## [Ge(C₃H₂O₄)₂(OH)(H₂O)]− in water, octahedral, singlet, ligand bound by 4 carboxyl O; ligand, in any protonation state: malonate
ωB97M-V/SMD//B3LYP-D4 with no outer waters results
smallest Ge–O_carboxyl WBI: 0.51
largest Wiberg bond index between Ge and a carboxyl O of the ligand: 0.52
Wiberg bond index (WBI) between Ge and the hydroxo ligand: 0.70
Ge–O(H2O) WBI: 0.35